| crystal | symmetry | system | theory | remark | result |
|---|---|---|---|---|---|
| (010)-oriented Rh₅Eu₂B₄ surface | Fmmm | Eu₂Rh-terminated, with 2 B beneath and, on the other side, terminated by 2 B, with 4 Rh beneath | r2SCAN | - | surface energy averaged over both terminations 1.71 J/m²; average isotropic surface stress (positive = tensile) 0.4 N/m |
| (101̄0)-oriented Al₂CuAgO₄ surface | P6̄m2 | CuO₂-terminated, with 2 Al beneath and, on the other side, AgO₂-terminated, with 2 Al beneath | r2SCAN | - | surface energy averaged over both terminations 1.09 J/m²; E_SS − E_V (filled surface states) 0.39 eV; average isotropic surface stress (positive = tensile) 2.0 N/m |
| TiCuGa2 | P4/mmm | (001) surface, ending in TiCu over 2 Ga and, on the other side, ending in 2 Ga over TiCu | r2SCAN | - | surface energy averaged over both terminations 2.13 J/m²; average isotropic surface stress (positive = tensile) 1.9 N/m |
| (001)-oriented AlCr₃B₄ surface | Pmmm | Cr-terminated, with B beneath and, on the other side, Al-terminated, with Cr beneath | r2SCAN | - | surface energy averaged over both terminations 2.30 J/m²; average isotropic surface stress (positive = tensile) 0.9 N/m |
| (0001)-oriented Ti₄GeC₃ MAX phase surface | - | Ge-terminated, with Ti beneath and, on the other side, Ti-terminated, with C beneath | r2SCAN | - | surface energy averaged over both terminations 2.61 J/m²; average isotropic surface stress (positive = tensile) 1.9 N/m |
| (001)-oriented L10 CuNi surface | P4/mmm | Cu-terminated, with Ni beneath and, on the other side, Ni-terminated, with Cu beneath | r2SCAN | - | surface energy averaged over both terminations 2.07 J/m²; average isotropic surface stress (positive = tensile) 2.2 N/m |
| Y2MgSe4 | Fd-3m | (100) surface, ending in half a plane of Mg over Y2Se4 | r²SCAN+rVV10 | - | surface energy averaged over both terminations 0.63 J/m²; average isotropic surface stress (positive = tensile) 1.3 N/m |
| RhAsO4 | I41md | (101) surface, ending in As over O and, on the other side, ending in O over RhO2 | r2SCAN | - | surface energy averaged over both terminations 1.36 J/m²; average isotropic surface stress (positive = tensile) -0.4 N/m |
| (100)-oriented zinc thioaluminate surface | Fd3̄m | terminated by a half-occupied layer of Zn, with 2 S beneath | r2SCAN | - | surface energy averaged over both terminations 0.64 J/m²; E_SS − E_V (filled surface states) 0.84 eV; energy separation of unfilled surface states below the conduction-band bottom 0.22 eV; average isotropic surface stress (positive = tensile) 0.5 N/m |
| (100)-oriented Fe₂Sc surface | Fd3̄m | terminated by 2 Fe, with Sc beneath and, on the other side, Sc-terminated, with 2 Fe beneath | r2SCAN | - | surface energy averaged over both terminations 2.10 J/m²; average isotropic surface stress (positive = tensile) 1.0 N/m |
| (111)-oriented La₃Si₆N₁₁ surface | P4bm | terminated by a half-occupied layer of N, with La beneath and, on the other side, terminated by a half-occupied layer of N, with 2 La beneath | r2SCAN | - | surface energy averaged over both terminations 1.72 J/m²; energy separation of unfilled surface states below the conduction-band bottom 1.37 eV; average isotropic surface stress (positive = tensile) -0.1 N/m |
| (101̄0)-oriented Ni₉BaP₅ surface | P6₃/mmc | terminated by 2 P, with 2 Ni beneath and, on the other side, terminated by 2 Ni, with 2 P beneath | r2SCAN | - | surface energy averaged over both terminations 1.58 J/m²; average isotropic surface stress (positive = tensile) 1.0 N/m |
| B11 ZrAg | P4/nmm | (101) surface, ending in Zr over Zr and, on the other side, ending in Ag over Ag | r2SCAN | - | surface energy averaged over both terminations 1.76 J/m²; average isotropic surface stress (positive = tensile) 1.9 N/m |
| Mg3Sn2O7 | Cmc21 | (110) surface, ending in O over Mg and, on the other side, ending in O over Sn, O and MgO | r2SCAN | - | surface energy averaged over both terminations 1.63 J/m²; E_SS − E_V (filled surface states) 1.13 eV; energy separation of unfilled surface states below the conduction-band bottom 0.25 eV; average isotropic surface stress (positive = tensile) 0.3 N/m |
| HfTiO4 | I-4m2 | (001) surface, ending in O over Hf and, on the other side, ending in O over Ti | r2SCAN | - | surface energy averaged over both terminations 1.24 J/m²; E_SS − E_V (filled surface states) 0.31 eV; average isotropic surface stress (positive = tensile) 2.7 N/m |
| (0001)-oriented SnAgLa₃S₇ surface | P6₃ | Sn-terminated, with 3 S beneath and, on the other side, S-terminated, with 3 La beneath | r2SCAN | - | surface energy averaged over both terminations 0.76 J/m²; average isotropic surface stress (positive = tensile) 1.0 N/m |
| Mn3Nb(PO4)4 | P1 | (01-1) surface, ending in half a plane of O over P and O and, on the other side, ending in half a plane of O over Mn | r²SCAN+U | - | surface energy averaged over both terminations 0.69 J/m²; energy separation of unfilled surface states below the conduction-band bottom 0.56 eV; average isotropic surface stress (positive = tensile) -0.6 N/m |
| (101̄1)-oriented PbZr₂C MAX phase surface | - | Zr-terminated, with C beneath and, on the other side, Pb-terminated, with Zr and C beneath | r2SCAN | - | surface energy averaged over both terminations 1.63 J/m²; average isotropic surface stress (positive = tensile) 2.2 N/m |
| TiTaN | Pnma | (100) surface, ending in Ta over Ta and, on the other side, ending in TiN over TiN | r2SCAN | - | surface energy averaged over both terminations 3.27 J/m²; average isotropic surface stress (positive = tensile) 3.3 N/m |
| (110)-oriented Zr₂S surface | Pnnm | Zr-terminated, with Zr and Zr beneath and, on the other side, Zr-terminated, with Zr and S beneath | r2SCAN | - | surface energy averaged over both terminations 1.67 J/m²; average isotropic surface stress (positive = tensile) 1.9 N/m |
| Zr3N | Cmme | (010) surface, ending in 2 Zr over Zr2N and, on the other side, ending in Zr2N over Zr2N | r2SCAN | - | surface energy averaged over both terminations 1.63 J/m²; average isotropic surface stress (positive = tensile) 2.3 N/m |
| (001)-oriented Ga₄CuIr₃Sr₂ surface | P4̄m2 | Ga-terminated, with IrCu beneath and, on the other side, Sr-terminated, with Ir beneath | r2SCAN | - | surface energy averaged over both terminations 1.13 J/m²; average isotropic surface stress (positive = tensile) 1.4 N/m |
| (101̄0)-oriented Zn₆ZrHf surface | P6̄m2 | terminated by 2 Zn, with Zn and Hf beneath and, on the other side, terminated by 2 Zn, with Zn and Zr beneath | r2SCAN | - | surface energy averaged over both terminations 1.30 J/m²; average isotropic surface stress (positive = tensile) 2.2 N/m |
| (110)-oriented GaInCu₂Te₄ surface | I4̄2m | terminated by a half-occupied layer of Te, with 2 Cu beneath and, on the other side, terminated by a half-occupied layer of Te, with InGaTe₂ beneath | r²SCAN+rVV10 | - | surface energy averaged over both terminations 0.69 J/m²; average isotropic surface stress (positive = tensile) 0.6 N/m |
| (101̄1)-oriented nickel trifluoride surface | R3̄ | F-terminated, with Ni beneath and, on the other side, F-terminated, with F and Ni beneath | r²SCAN+U | The electron affinity lies outside the usual range, so it may be wrong | surface energy averaged over both terminations 0.90 J/m²; E_SS − E_V (filled surface states) 0.65 eV; average isotropic surface stress (positive = tensile) -0.1 N/m |
| SrRh2 | Fd-3m | (110) surface, ending in SrRh over Rh and, on the other side, ending in Rh over SrRh | r2SCAN | - | surface energy averaged over both terminations 1.50 J/m²; average isotropic surface stress (positive = tensile) 0.9 N/m |
| Zr3RuO | Cmcm | (010) surface, ending in 2 O over Zr and, on the other side, ending in Zr over 2 Zr | r2SCAN | - | surface energy averaged over both terminations 1.51 J/m²; average isotropic surface stress (positive = tensile) -0.3 N/m |
| (011̄1)-oriented Nb₂SrBa₃O₉ surface | P3̄m1 | BaO-terminated, with Ba beneath and, on the other side, Ba-terminated, with O beneath | r2SCAN | - | surface energy averaged over both terminations 0.84 J/m²; average isotropic surface stress (positive = tensile) 0.2 N/m |
| (101)-oriented In₂CuAgSe₄ surface | I4̄ | Ag-terminated, with Se beneath and, on the other side, Se-terminated, with In, Se and In beneath | r²SCAN+rVV10 | - | surface energy averaged over both terminations 0.51 J/m²; average isotropic surface stress (positive = tensile) 0.1 N/m |
| (100)-oriented HfCa₆O₈ surface | Fm3̄m | Ca₂HfO₄-terminated, with O beneath and, on the other side, O-terminated, with Ca₄O₂ beneath | r2SCAN | - | surface energy averaged over both terminations 0.84 J/m²; E_SS − E_V (filled surface states) 0.38 eV; energy separation of unfilled surface states below the conduction-band bottom 0.71 eV; average isotropic surface stress (positive = tensile) 1.4 N/m |
| (100)-oriented Ti₃HfC₄ surface | Pm3̄m | Ti₂C₂-terminated, with HfTiC₂ beneath and, on the other side, HfTiC₂-terminated, with Ti₂C₂ beneath | r2SCAN | - | surface energy averaged over both terminations 1.75 J/m²; average isotropic surface stress (positive = tensile) 3.4 N/m |
| (100)-oriented InAuCa surface | Pnma | Ca-terminated, with Ca beneath and, on the other side, In-terminated, with Au beneath | r2SCAN | - | surface energy averaged over both terminations 0.92 J/m²; average isotropic surface stress (positive = tensile) 0.1 N/m |